Relaxed structures from a DFT study of Re on W's site at the 1/2⟨111⟩ screw dislocation in W (Im-3m)

They can include metastable forms and reference structures, such as a clean host or a free molecule. Learned potentials proposed many of the starting structures, and made any amorphous part.

The defect in the dipole's cell (ReW692), relaxed in PBEsol with the first 510 atoms held:
693
Lattice="27.0911 -24.573 1.3645 27.0911 24.573 -1.3645 0 0 8.1959" pbc="T T T"
W 27.739 21.22 -1.048
W 14.846 12.286 -0.56
W 38.057 12.286 -0.622
W 18.725 10.058 -0.394
W 34.188 10.056 -0.444
W 18.725 14.513 -0.394
W 34.188 14.516 -0.444
W 18.73 5.598 -0.292
W 22.596 7.825 -0.271
W 30.321 7.82 -0.297
W 26.46 10.053 -0.285
W 22.595 12.285 -0.315
W 30.324 12.285 -0.341
W 26.46 14.517 -0.285
W 22.596 16.746 -0.27
W 30.321 16.75 -0.297
W 30.312 3.35 -0.165
W 26.457 5.587 -0.202
W 26.457 18.983 -0.201
W 30.312 21.222 -0.164
W 18.73 1.13 -0.056
W 9.648 3.382 -0.082
W 22.593 3.359 -0.137
W 44.512 5.593 -0.102
W 26.447 1.117 -0.048
W 26.448 23.455 -0.047
W 40.648 3.377 0.072
W 9.663 7.834 0.073
W 18.719 -3.354 0.215
W 34.16 -3.37 0.227
W 14.889 -1.138 0.218
W 38.027 -1.144 0.23
W 40.638 7.83 0.151
W 47.11 -3.366 0.29
W 13.558 5.616 0.33
W 13.552 10.061 0.293
W 4.501 -1.111 0.377
W 43.255 -1.134 0.372
W 50.966 -1.122 0.412
W 36.764 5.599 0.416
W 36.767 10.057 0.356
W 36.767 14.515 0.355
W 14.84 -5.6 0.491
W 8.349 1.134 0.536
W 47.103 1.11 0.531
W 17.436 7.83 0.506
W 32.897 7.823 0.546
W 17.432 12.285 0.46
W 32.9 12.285 0.502
W 32.897 16.749 0.546
W 38.052 -10.062 0.614
W 38.046 -5.617 0.577
W 21.306 10.056 0.584
W 29.036 10.053 0.603
W 25.172 12.285 0.616
W 21.306 14.514 0.584
W 29.035 14.518 0.603
W 13.577 1.143 0.677
W 36.715 1.137 0.689
W 17.444 3.369 0.681
W 32.885 3.353 0.693
W 21.307 5.595 0.679
W 29.031 5.586 0.688
W 25.172 7.822 0.658
W 25.172 16.748 0.659
W 21.307 18.976 0.68
W 29.031 18.985 0.689
W 10.966 -7.831 0.756
W 41.941 -7.835 0.835
W 10.956 -3.378 0.835
W 25.167 3.355 0.781
W 43.236 3.365 0.773
W 25.166 21.217 0.783
W 21.302 1.125 0.865
W 29.02 1.113 0.852
W 8.365 5.604 0.854
W 43.219 7.826 0.924
W 7.092 -5.594 1.009
W 41.956 -3.383 0.989
W 17.446 -1.116 1.026
W 25.157 -1.118 0.955
W 32.874 -1.131 0.963
W 45.821 -5.601 1.074
W 39.346 1.143 1.141
W 12.257 3.415 1.137
W 39.347 5.603 1.138
W 12.257 7.837 1.137
W 39.348 10.059 1.138
W 49.684 -3.36 1.23
W 7.067 -1.116 1.246
W 17.422 -5.593 1.263
W 36.739 -3.383 1.285
W 45.821 -1.131 1.311
W 16.141 10.059 1.327
W 35.477 12.286 1.317
W 16.141 14.512 1.328
W 36.754 -7.834 1.438
W 13.556 -3.378 1.437
W 3.211 1.126 1.408
W 49.675 1.114 1.422
W 16.149 5.603 1.419
W 35.477 7.826 1.351
W 35.476 16.746 1.351
W 13.547 -12.287 1.528
W 13.547 -7.831 1.515
W 35.459 3.365 1.501
W 20.017 7.828 1.501
W 23.884 10.054 1.53
W 31.611 10.053 1.461
W 20.015 12.285 1.454
W 27.748 12.285 1.518
W 23.884 14.516 1.531
W 31.611 14.518 1.461
W 20.017 16.743 1.502
W 10.935 1.141 1.594
W 41.98 1.137 1.584
W 7.069 3.37 1.591
W 45.81 3.354 1.582
W 23.882 5.591 1.617
W 31.605 5.588 1.551
W 27.747 7.82 1.56
W 27.747 16.75 1.561
W 23.882 18.98 1.618
W 31.605 18.983 1.552
W 40.643 -10.062 1.658
W 40.648 -5.617 1.696
W 16.163 1.133 1.737
W 31.592 1.111 1.744
W 20.019 3.365 1.655
W 27.739 3.351 1.683
W 27.739 21.22 1.684
W 9.673 -5.6 1.781
W 23.876 1.121 1.778
W 27.728 -23.452 1.859
W 44.527 -7.831 1.871
W 20.012 -1.111 1.896
W 27.729 -1.121 1.861
W 35.441 -1.134 1.903
W 10.956 5.617 1.943
W 41.931 5.599 1.859
W 41.928 10.058 1.919
W 44.535 -3.37 2.048
W 40.669 -1.142 2.046
W 5.793 -3.355 2.058
W 16.145 -3.365 2.138
W 9.624 -1.138 2.056
W 38.057 7.83 2.124
W 38.057 12.286 2.11
W 35.455 -5.603 2.22
W 1.929 -1.114 2.218
W 48.393 -1.127 2.232
W 38.048 3.378 2.202
W 14.85 7.834 2.201
W 14.846 12.286 2.172
W 16.128 -7.826 2.288
W 5.783 1.13 2.329
W 52.247 1.117 2.321
W 18.725 10.058 2.338
W 34.188 10.056 2.288
W 18.725 14.513 2.338
W 34.188 14.516 2.288
W 44.537 1.116 2.394
W 14.865 3.382 2.354
W 18.73 5.598 2.44
W 34.182 5.592 2.377
W 30.321 7.82 2.435
W 26.46 10.053 2.447
W 22.595 12.285 2.417
W 30.324 12.285 2.391
W 26.46 14.517 2.447
W 30.321 16.75 2.435
W 39.348 -12.287 2.501
W 12.256 -10.059 2.502
W 39.347 -7.838 2.502
W 12.257 -5.603 2.502
W 39.347 -3.416 2.502
W 12.258 -1.144 2.499
W 26.457 5.587 2.53
W 22.596 7.825 2.461
W 22.596 16.746 2.462
W 26.457 18.983 2.531
W 34.158 1.115 2.613
W 9.648 3.382 2.65
W 22.593 3.359 2.595
W 30.312 3.35 2.567
W 44.512 5.593 2.63
W 30.312 21.222 2.568
W 18.73 1.13 2.676
W 26.447 1.117 2.684
W 26.448 23.455 2.685
W 43.239 -5.604 2.786
W 22.584 -1.114 2.787
W 30.302 -1.126 2.774
W 40.648 3.377 2.804
W 9.663 7.834 2.805
W 8.368 -3.366 2.867
W 18.719 -3.354 2.947
W 40.638 7.83 2.883
W 34.16 -3.37 2.959
W 47.11 -3.366 3.022
W 14.889 -1.138 2.95
W 38.027 -1.144 2.962
W 13.552 10.061 3.025
W 4.501 -1.111 3.109
W 43.255 -1.134 3.104
W 50.966 -1.122 3.144
W 13.558 5.616 3.062
W 36.764 5.599 3.148
W 36.767 10.057 3.088
W 36.767 14.515 3.087
W 14.84 -5.6 3.223
W 17.436 7.83 3.238
W 17.432 12.285 3.192
W 32.9 12.285 3.234
W 38.052 -14.512 3.345
W 14.837 -10.058 3.283
W 38.052 -10.062 3.346
W 38.046 -5.617 3.309
W 8.349 1.134 3.268
W 47.103 1.11 3.263
W 32.897 7.823 3.278
W 21.306 10.056 3.316
W 29.036 10.053 3.335
W 25.172 12.285 3.348
W 21.306 14.514 3.316
W 29.035 14.518 3.335
W 32.897 16.749 3.278
W 13.577 1.143 3.409
W 36.715 1.138 3.421
W 17.444 3.369 3.413
W 32.885 3.353 3.425
W 21.307 5.595 3.411
W 29.031 5.586 3.42
W 25.172 7.822 3.39
W 25.172 16.748 3.391
W 21.307 18.976 3.412
W 29.031 18.985 3.421
W 10.966 -7.831 3.488
W 25.167 3.355 3.513
W 43.236 3.365 3.505
W 25.166 21.217 3.515
W 41.941 -7.835 3.567
W 10.956 -3.378 3.567
W 21.302 1.125 3.597
W 29.02 1.113 3.584
W 8.365 5.604 3.586
W 7.092 -5.594 3.741
W 41.956 -3.383 3.721
W 25.157 -1.118 3.687
W 32.874 -1.131 3.695
W 43.219 7.826 3.656
W 45.821 -5.601 3.806
W 17.446 -1.116 3.758
W 39.346 1.143 3.873
W 12.257 3.415 3.869
W 39.347 5.603 3.87
W 12.257 7.837 3.869
W 39.348 10.059 3.87
W 17.422 -5.593 3.995
W 36.739 -3.383 4.017
W 49.684 -3.36 3.962
W 7.067 -1.116 3.978
W 45.821 -1.131 4.042
W 35.477 12.286 4.049
W 3.211 1.126 4.14
W 35.477 7.826 4.083
W 16.141 10.059 4.059
W 16.141 14.512 4.06
W 35.476 16.746 4.083
W 13.547 -7.831 4.247
W 36.754 -7.834 4.17
W 13.556 -3.378 4.169
W 49.675 1.114 4.154
W 35.459 3.365 4.233
W 16.149 5.603 4.151
W 20.017 7.828 4.233
W 31.611 10.053 4.193
W 20.015 12.285 4.186
W 31.611 14.518 4.193
W 20.017 16.743 4.234
W 13.547 -12.287 4.26
W 10.935 1.141 4.326
W 41.98 1.137 4.316
W 7.069 3.37 4.323
W 45.811 3.354 4.314
W 23.882 5.591 4.349
W 31.605 5.588 4.283
W 27.747 7.82 4.292
W 23.884 10.054 4.262
W 27.748 12.285 4.25
W 23.884 14.516 4.263
W 27.747 16.75 4.293
W 31.605 18.983 4.283
W 40.643 -10.062 4.39
W 40.648 -5.617 4.428
W 20.019 3.365 4.387
W 27.739 3.351 4.415
W 23.882 18.98 4.35
W 27.739 21.22 4.416
W 9.673 -5.6 4.513
W 16.163 1.133 4.469
W 23.876 1.121 4.51
W 31.592 1.111 4.475
W 27.728 -23.452 4.591
W 44.527 -7.831 4.603
W 20.012 -1.111 4.628
W 27.729 -1.121 4.593
W 35.441 -1.134 4.635
W 41.931 5.599 4.591
W 10.956 5.617 4.675
W 41.928 10.058 4.651
W 5.793 -3.355 4.79
W 44.535 -3.37 4.78
W 9.624 -1.138 4.788
W 40.669 -1.142 4.778
W 38.057 12.286 4.842
W 16.145 -3.365 4.87
W 38.048 3.378 4.934
W 14.85 7.834 4.933
W 38.057 7.83 4.856
W 14.846 12.286 4.904
W 16.128 -7.827 5.02
W 35.455 -5.603 4.952
W 1.929 -1.114 4.95
W 48.393 -1.127 4.964
W 34.188 10.056 5.02
W 34.188 14.516 5.02
W 5.783 1.13 5.061
W 44.537 1.116 5.126
W 52.247 1.117 5.053
W 14.865 3.382 5.086
W 34.182 5.592 5.109
W 18.725 10.058 5.07
W 22.595 12.285 5.149
W 30.324 12.285 5.123
W 18.725 14.513 5.07
W 39.348 -12.287 5.233
W 12.256 -10.059 5.234
W 39.347 -7.838 5.234
W 12.257 -5.603 5.234
W 39.347 -3.416 5.234
W 12.258 -1.144 5.231
W 18.73 5.598 5.172
W 22.596 7.825 5.193
W 30.321 7.82 5.167
W 26.46 10.053 5.179
W 26.46 14.517 5.179
W 22.596 16.746 5.194
W 30.321 16.75 5.167
W 34.158 1.115 5.345
W 22.593 3.359 5.327
W 30.312 3.35 5.299
W 26.457 5.587 5.262
W 26.457 18.983 5.263
W 30.312 21.222 5.3
W 18.73 1.13 5.408
W 26.447 1.117 5.416
W 9.648 3.382 5.382
W 44.512 5.593 5.362
W 26.448 23.455 5.417
W 43.239 -5.604 5.518
W 22.584 -1.114 5.519
W 30.302 -1.126 5.506
W 40.648 3.377 5.536
W 9.663 7.834 5.537
W 8.368 -3.366 5.599
W 40.638 7.83 5.615
W 18.719 -3.354 5.679
W 34.16 -3.37 5.691
W 14.889 -1.138 5.682
W 38.027 -1.144 5.694
W 47.11 -3.366 5.754
W 4.501 -1.111 5.841
W 43.255 -1.134 5.836
W 13.558 5.616 5.794
W 13.552 10.061 5.757
W 36.767 10.057 5.819
W 36.767 14.515 5.819
W 50.966 -1.122 5.876
W 36.764 5.599 5.88
W 17.432 12.285 5.924
W 14.837 -10.058 6.015
W 14.84 -5.6 5.955
W 38.046 -5.617 6.041
W 8.349 1.134 6
W 47.103 1.11 5.995
W 17.436 7.83 5.97
W 32.897 7.823 6.01
W 21.306 10.056 6.048
W 32.9 12.285 5.966
W 21.306 14.514 6.048
W 32.897 16.749 6.01
W 38.052 -14.512 6.077
W 38.052 -10.062 6.078
W 13.577 1.143 6.141
W 17.444 3.369 6.145
W 21.307 5.595 6.143
W 25.172 7.822 6.122
W 29.036 10.053 6.067
W 25.172 12.285 6.08
W 29.035 14.518 6.067
W 25.172 16.748 6.123
W 21.307 18.976 6.144
W 10.966 -7.831 6.22
W 36.715 1.138 6.153
W 25.167 3.355 6.245
W 32.885 3.353 6.157
W 43.236 3.365 6.237
W 29.031 5.586 6.152
W 29.031 18.985 6.153
W 25.166 21.217 6.247
W 41.941 -7.835 6.299
W 10.956 -3.378 6.299
W 21.302 1.125 6.329
W 29.02 1.113 6.316
W 8.365 5.604 6.318
W 25.157 -1.118 6.419
W 32.874 -1.131 6.427
W 43.219 7.826 6.388
W 7.092 -5.594 6.473
W 45.821 -5.601 6.538
W 41.956 -3.383 6.453
W 17.446 -1.116 6.49
W 39.346 1.143 6.604
W 12.257 3.415 6.601
W 39.347 5.603 6.602
W 12.257 7.837 6.601
W 39.348 10.059 6.602
W 17.422 -5.593 6.727
W 36.739 -3.383 6.749
W 49.684 -3.36 6.693
W 7.067 -1.116 6.71
W 45.821 -1.131 6.774
W 35.477 7.826 6.815
W 16.141 10.059 6.791
W 35.477 12.286 6.781
W 16.141 14.512 6.792
W 35.476 16.746 6.815
W 36.754 -7.834 6.902
W 13.556 -3.378 6.901
W 3.211 1.126 6.872
W 49.675 1.114 6.886
W 16.149 5.603 6.883
W 31.611 10.053 6.925
W 20.015 12.285 6.918
W 31.611 14.518 6.926
W 13.547 -12.287 6.992
W 13.547 -7.831 6.979
W 41.98 1.137 7.048
W 35.459 3.365 6.965
W 45.81 3.354 7.046
W 31.605 5.588 7.015
W 20.017 7.828 6.965
W 27.747 7.82 7.024
W 23.884 10.054 6.994
W 27.748 12.285 6.982
W 23.884 14.516 6.995
W 20.017 16.743 6.966
W 27.747 16.75 7.025
W 31.605 18.983 7.016
W 40.643 -10.062 7.122
W 10.935 1.141 7.058
W 7.069 3.37 7.055
W 20.019 3.365 7.119
W 27.739 3.351 7.147
W 23.882 5.591 7.081
W 23.882 18.98 7.082
W 9.673 -5.6 7.245
W 40.648 -5.617 7.16
W 16.163 1.133 7.201
W 23.876 1.121 7.242
W 31.592 1.111 7.208
W 27.728 -23.452 7.323
W 44.527 -7.831 7.335
W 27.729 -1.121 7.325
W 41.931 5.599 7.323
W 20.012 -1.111 7.36
W 35.441 -1.134 7.367
W 10.956 5.617 7.407
W 41.928 10.058 7.383
W 5.793 -3.355 7.522
W 44.535 -3.37 7.512
W 9.624 -1.138 7.52
W 40.669 -1.142 7.51
W 16.145 -3.365 7.602
W 38.057 7.83 7.588
W 35.455 -5.603 7.684
W 1.929 -1.114 7.682
W 48.393 -1.127 7.696
W 38.048 3.378 7.666
W 14.85 7.834 7.665
W 16.128 -7.827 7.752
W 5.783 1.13 7.793
W 52.247 1.117 7.785
W 14.865 3.382 7.819
W 34.182 5.592 7.841
W 44.537 1.116 7.858
W 39.348 -12.287 7.966
W 12.256 -10.059 7.966
W 39.347 -7.838 7.966
W 12.257 -5.603 7.966
W 39.347 -3.416 7.966
W 12.258 -1.144 7.963
W 34.158 1.115 8.077
W 43.239 -5.604 8.25
W 30.302 -1.126 8.238
W 8.368 -3.366 8.331
W 22.584 -1.114 8.251
W 14.837 -10.058 8.748
W 38.052 -14.512 8.809
W 4.494 3.366 0.618
W 47.091 5.59 0.723
W 29.011 -3.36 1.044
W 25.148 -18.982 1.108
W 25.148 -5.589 1.109
W 21.292 -3.351 1.072
W 32.874 -18.973 1.198
W 21.284 -16.75 1.204
W 29.009 -16.747 1.176
W 25.147 -14.512 1.196
W 21.28 -12.286 1.247
W 29.003 -12.286 1.227
W 25.147 -10.059 1.196
W 21.284 -7.822 1.205
W 29.009 -7.825 1.177
W 32.873 -5.599 1.199
W 32.877 -14.514 1.301
W 32.878 -10.059 1.301
W 17.416 -14.516 1.35
W 17.417 -10.057 1.35
W 36.758 -12.287 1.467
W 23.866 -21.22 1.955
W 27.721 -18.98 2.021
W 27.722 -5.592 2.022
W 23.865 -3.352 1.956
W 31.585 -3.366 1.984
W 23.859 -16.749 2.08
W 31.586 -16.743 2.137
W 27.718 -14.513 2.109
W 23.86 -12.286 2.122
W 27.718 -10.058 2.11
W 23.859 -7.823 2.08
W 31.586 -7.829 2.138
W 19.999 -5.589 2.088
W 19.994 -14.518 2.177
W 31.587 -12.286 2.186
W 19.994 -10.054 2.178
W 35.463 -14.513 2.311
W 16.128 -12.286 2.321
W 35.463 -10.06 2.312
W 48.383 3.351 2.439
W 26.438 -21.217 2.856
W 26.438 -3.356 2.858
W 22.573 -18.985 2.95
W 30.297 -18.976 2.959
W 26.433 -16.745 2.98
W 22.572 -14.517 3.036
Re 26.433 -12.286 3.023
W 22.572 -10.055 3.036
W 26.433 -7.827 2.98
W 22.574 -5.587 2.951
W 30.297 -5.596 2.959
W 18.707 -16.75 3.093
W 34.168 -16.742 3.133
W 30.295 -14.513 3.054
W 18.705 -12.286 3.137
W 30.295 -10.059 3.055
W 18.707 -7.824 3.093
W 34.168 -7.831 3.134
W 34.172 -12.286 3.179
W 4.494 3.366 3.35
W 47.091 5.589 3.455
W 29.011 -21.213 3.774
W 25.148 -18.983 3.84
W 25.148 -5.589 3.841
W 21.292 -3.352 3.804
W 29.011 -3.36 3.776
W 32.874 -18.972 3.93
W 21.284 -16.75 3.936
W 29.007 -16.744 3.908
W 25.146 -14.513 3.922
W 25.146 -10.058 3.923
W 21.284 -7.822 3.936
W 29.008 -7.827 3.909
W 32.873 -5.6 3.931
W 32.878 -14.514 4.033
W 21.283 -12.286 3.978
W 29.006 -12.286 3.953
W 32.878 -10.059 4.033
W 17.417 -14.516 4.083
W 17.417 -10.057 4.082
W 36.758 -12.287 4.199
W 23.865 -21.22 4.687
W 23.865 -3.352 4.688
W 31.585 -3.366 4.716
W 27.721 -18.979 4.752
W 23.857 -16.751 4.811
W 27.717 -14.511 4.836
W 23.862 -12.286 4.848
W 27.717 -10.06 4.836
W 23.858 -7.821 4.812
W 19.999 -5.589 4.82
W 27.721 -5.593 4.753
W 31.586 -16.743 4.869
W 19.995 -14.518 4.909
W 31.59 -12.286 4.918
W 19.995 -10.054 4.91
W 31.586 -7.829 4.87
W 35.463 -14.513 5.043
W 35.463 -10.06 5.044
W 16.127 -12.286 5.054
W 48.383 3.351 5.171
W 26.437 -21.217 5.588
W 26.438 -3.356 5.59
W 22.574 -18.984 5.683
W 30.296 -18.976 5.691
W 26.432 -16.746 5.711
W 26.433 -12.286 5.749
W 26.432 -7.825 5.712
W 22.574 -5.589 5.683
W 30.296 -5.597 5.691
W 18.708 -16.749 5.825
W 22.571 -14.518 5.767
W 30.296 -14.513 5.785
W 22.571 -10.054 5.767
W 30.296 -10.058 5.786
W 18.708 -7.824 5.825
W 34.168 -16.742 5.865
W 18.706 -12.286 5.869
W 34.17 -12.286 5.911
W 34.168 -7.831 5.865
W 4.494 3.366 6.082
W 47.091 5.59 6.187
W 29.011 -21.212 6.506
W 21.292 -3.352 6.536
W 29.011 -3.36 6.508
W 25.148 -18.983 6.572
W 29.006 -16.743 6.639
W 29.007 -7.829 6.64
W 25.148 -5.589 6.573
W 32.873 -18.972 6.662
W 21.284 -16.75 6.668
W 25.146 -14.514 6.654
W 21.284 -12.286 6.71
W 29.006 -12.286 6.685
W 25.146 -10.057 6.655
W 21.284 -7.822 6.669
W 32.873 -5.6 6.663
W 17.417 -14.516 6.815
W 32.878 -14.514 6.766
W 17.417 -10.057 6.814
W 32.878 -10.059 6.766
W 36.758 -12.287 6.931
W 23.866 -21.22 7.419
W 23.865 -3.353 7.42
W 31.585 -3.366 7.448
W 27.721 -18.98 7.484
W 23.859 -16.747 7.544
W 23.859 -7.825 7.545
W 27.722 -5.592 7.485
W 31.586 -16.743 7.6
W 19.994 -14.518 7.641
W 27.718 -14.513 7.573
W 23.86 -12.286 7.586
W 19.994 -10.054 7.641
W 27.718 -10.058 7.574
W 31.586 -7.829 7.601
W 20 -5.589 7.552
W 31.586 -12.286 7.651
W 35.463 -14.513 7.775
W 16.127 -12.286 7.786
W 35.463 -10.06 7.776
W 48.383 3.351 7.902
W 26.438 -21.217 8.32
W 26.438 -3.356 8.322
W 22.574 -18.985 8.415
W 30.296 -18.975 8.423
W 26.433 -16.746 8.445
W 26.433 -7.825 8.445
W 22.574 -5.588 8.415
W 30.296 -5.598 8.423
W 22.571 -14.516 8.501
W 30.295 -14.514 8.519
W 26.433 -12.286 8.493
W 22.571 -10.055 8.501
W 30.295 -10.057 8.52
W 18.708 -16.749 8.557
W 34.168 -16.742 8.597
W 18.706 -12.286 8.601
W 34.171 -12.286 8.643
W 18.708 -7.824 8.557
W 34.168 -7.831 8.598
W 29.011 -21.213 9.238
